r2SCAN gives the (111) surface of Sc3HfH8 (I4/mmm) a specific surface energy of 1.35 J m⁻².

r2SCAN gives Co$_3$Pt$_2$Cu$_3$ (P4mm, tetragonal) an E$_f$ of -0.08 eV per atom.

r2SCAN gives Ti$_{15}$FeC$_{16}$ (Im$\bar{3}$m, cubic) a calculated density of 5.00 g/cc, an E$_{hull}$ (compound itself excluded from the hull) of 62 meV atom⁻¹, an atomization energy per atom of 7.01 eV per atom and a DOS at E$_F$ of 0.16 per eV per atom.

r2SCAN predicts that the (11-20) surface of wurtzite BeS (P63mc) has a specific surface energy of 0.63 J m⁻².

r2SCAN+rVV10 gives InGeSb (Pmn2$_1$, orthorhombic) an E$_f$ of -0.05 eV per atom.

r2SCAN+U gives orthorhombic SrCuO$_2$ a bulk modulus K of 101 GPa.

r2SCAN predicts that Nb$_2$MoZn$_6$ (P$\bar{3}$m1, trigonal) has a magnetic moment per atom of 0.00 μB per atom.

r2SCAN predicts that Ti$_2$CoPd$_5$ (Cmcm, orthorhombic) has a site magnetic moment (max.) of 1.74 μB, a μ$_{0M}$ of 0.08 T, a magnitude of the spin polarization at the Fermi level of 73 % and an energy advantage of parallel spin alignment over the best alternative arrangement of 33.8 meV per magnetic atom.

r2SCAN+rVV10 predicts that LaCO (C2/m, monoclinic) has a calculated smallest direct band-gap energy E$_g$,dir of 3.29 eV.

r2SCAN+rVV10 gives Ge5Se4S (R-3m) a cell volume per atom of 23.2 Å³ per atom.

r2SCAN+rVV10 gives RuSiO$_6$ (P$\bar{1}$, triclinic) (remark: the magnetic order is undecided) a magnetic moment per atom of 0.25 μB per atom.

r2SCAN gives BaCu4O5 (C2/m) an E$_f$ of -1.12 eV per atom.